Simulation summary

Formula	Case	Functional	Remark	Result
free-standing HfO2 slab (parent phase: polar orthorhombic Pca21, orientation: (001), cation layers: 6)	c as the polar axis, each termination takes up 2 NH3 per cell of area 26 Å², terminations named for their as-cleaved polarity	r2SCAN+rVV10	not checked against measurements; the lowest empty level may be a vacuum state; the film left that phase as it relaxed, and what it became depends on the search; sensitive to the arrangement of H; the k-mesh can miss a band edge	P+ surface electron affinity 0.48 eV; EA of the negatively polarized surface 0.47 eV; calculated electronic band gap (counting any surface states) 3.86 eV
free-standing ZrO2 slab (parent phase: polar orthorhombic Pca21, orientation: (110), cation layers: 8)	polarization along c, H2O adsorbed on both sides, 1 per side per 37 Å² surface cell	r2SCAN+rVV10	not checked against measurements; sensitive to the arrangement of H; the k-mesh can miss a band edge	electron affinity from the bulk CBM, averaged over both surfaces 1.99 eV
unsupported ultrathin film of alpha-phase Al2O3 (corundum, R-3c) consisting of 8 cation layers parallel to (0001)	top and bottom surfaces each with 1 O swapped for as many NH per 20 Å², Miller indices of the 4.8 × 4.8 × 13.0 Å cell	r2SCAN+rVV10	not checked against measurements; sensitive to the arrangement of H; the k-mesh can miss a band edge	electron affinity from the bulk CBM, averaged over both surfaces -0.82 eV
6-cation-layer rutile (P42/mnm) GeO2(101) slab in vacuum	2 adsorbed HCl per face in a 2×1 cell (46 Å²)	r2SCAN+rVV10	not checked against measurements; sensitive to the arrangement of H; the k-mesh can miss a band edge	electron affinity from the bulk CBM, averaged over both surfaces 5.57 eV
free-standing (110) film of 12 cation layers cut from zinc blende (F-43m) AlN	indices based on a 4.4 × 4.4 × 4.4 Å unit cell, bare surfaces	one-shot HSE06 on r2SCAN+rVV10 orbitals and geometries	not checked against measurements; the k-mesh can miss a band edge	electron affinity from the bulk CBM, averaged over both surfaces 2.54 eV
a free-standing (001) film of 4 cation layers cut from antipolar orthorhombic (Pbca) Hf0.5Zr0.5O2	indexed on a 10.0 × 5.2 × 5.1 Å cell, Hf and Zr in alternate planes, bare	r2SCAN+rVV10	not checked against measurements; the k-mesh can miss a band edge	electron affinity from the bulk CBM, averaged over both surfaces 2.87 eV
β-Ga2O3(001) slab in vacuum (6 cation layers, bulk space group C2/m)	2×1 slab with H2O adsorbed on both sides, 5 per 37 Å² on each, indexed to a 12.2 × 3.0 × 5.8 Å cell	one-shot HSE06 on r2SCAN+rVV10 orbitals and geometries	not checked against measurements; some molecules are loosely bound and turn easily; sensitive to the arrangement of H; the k-mesh can miss a band edge	electron affinity from the bulk CBM, averaged over both surfaces 4.96 eV
isolated TiO2(101) slab of 4 cation layers cleaved from bulk anatase (I41/amd)	2 adsorbed H2O per face in a 2×1 cell (39 Å²)	one-shot HSE06 on r2SCAN+rVV10 orbitals and geometries	not checked against measurements; sensitive to the arrangement of H; one-shot gaps come out too wide in this compound; the k-mesh can miss a band edge	electron affinity from the bulk CBM, averaged over both surfaces 3.29 eV
freestanding (110)-oriented cubic fluorite CeO2 (Fm-3m) film 8 cation layers thick	42 Å² surface cell, 4 H2O added to each of the top and bottom faces	r2SCAN+rVV10	not checked against measurements; sensitive to the arrangement of H; the k-mesh can miss a band edge	electron affinity from the bulk CBM, averaged over both surfaces 4.49 eV
6-cation-layer rutile (P42/mnm) SnO2(101) slab in vacuum	after in-plane lattice relaxation, areas referred to the as-cut slab, bare surfaces	r2SCAN+rVV10	not checked against measurements; the k-mesh can miss a band edge	electron affinity from the bulk CBM, averaged over both surfaces 6.04 eV